First-principles data

Compound; System; Functional; Remark; Quadrupole coupling C_Q of ²H [MHz]; Field-gradient asymmetry η
InGaZnO4 (amorphous, quench rate = 3 K/ps); "H atom (of a hydroxyl; nearest O at 1.001 and 1.71 Å; its O has Ga at 2.04 Å (which has 5 O), Zn at 2.16 Å (5 O), In at 2.18 Å (6 O)) at interstitial H (charge +1; as a hydroxyl; nearest metals Zn at 2.3 Å, Ga at 2.4 Å, Zn at 2.4 Å, In at 2.6 Å and Zn at 2.7 Å)"; r2SCAN; "such values missed their lab check, which had only other elements; a learned potential made the glass"; 0.190; 0.03